tungsten disilicide (WSi2) [I4/mmm, No. 139], In impurity, chemical-potential range limited by precipitation of the pure elements or by vacancies forming spontaneously, without other compounds as competing phases; r2SCAN (remark: this method missed its lab check; may not be converged with the cell's size; this route is in doubt); equilibrium activation energy of diffusion by Si vacancies, from its most stable site (W-rich) 2.26 eV; equilibrium activation energy of diffusion by Si vacancies, from its most stable site (Si-rich) 2.73 eV
nickel monosilicide (NiSi) [Pnma, No. 62], Li impurity, chemical-potential range limited by precipitation of the pure elements or by vacancies forming spontaneously, without other compounds as competing phases; RPBE on r2SCAN geometries (remark: the same calculation in r2SCAN missed its lab check); equilibrium activation energy of diffusion by Si vacancies, from its most stable site (Ni-rich) 1.78 eV; equilibrium activation energy of diffusion by Si vacancies, from its most stable site (Si-rich) 2.71 eV
TiSi2 [Fddd], dissolved Ag, rich limits set by the pure elements or spontaneous vacancies, ignoring other compounds; PBEsol on r2SCAN geometries (remark: the same calculation in r2SCAN missed its lab check); equilibrium activation energy of diffusion by Si vacancies, from its most stable site (Ti-rich) 2.41 eV; equilibrium activation energy of diffusion by Si vacancies, from its most stable site (Si-rich) 4.45 eV
molybdenum disilicide (MoSi2) [I4/mmm, No. 139], Zn impurity, chemical-potential range limited by precipitation of the pure elements or by vacancies forming spontaneously, without other compounds as competing phases; optB86b-vdW on r2SCAN geometries (remark: the same calculation in r2SCAN missed its lab check; may not be converged with the cell's size; this route is in doubt); equilibrium activation energy of diffusion by Si vacancies, from its most stable site (Mo-rich) 2.42 eV; equilibrium activation energy of diffusion by Si vacancies, from its most stable site (Si-rich) 3.10 eV